Calculated properties

| formula | symmetry | system | theory | remark | log10 of the vacancies per host atom needed to trap half of the C (100 °C) | log10 of the vacancies per host atom needed to trap half of the C (400 °C) | log10 of the vacancies per host atom needed to trap half of the C (800 °C) |
|---|---|---|---|---|---|---|---|
| hexagonal NbN | P-6m2, no. 187 | bound C–vacancy pair, with the vacancy on the Nb site, | PBEsol on rescaled r2SCAN geometries | not checked against measurements | -29.2 | -16.3 | -10.4 |
| tetragonal Ru2Al3 | I4/mmm, no. 139 | bound C–vacancy pair, with the vacancy on the Al site,, lowest in energy of the symmetry-distinct Al sites | PBEsol on rescaled r2SCAN geometries | not checked against measurements | -31.1 | -17.5 | -11.2 |
| hexagonal Ta5N6 | P63/mcm, no. 193 | bound C–vacancy pair, with the vacancy on the N site, | r2SCAN+rVV10 on rescaled r2SCAN geometries | not checked against measurements; the real crystal is probably full of vacancies, unlike this ideal one | -72.7 | -40.4 | -25.5 |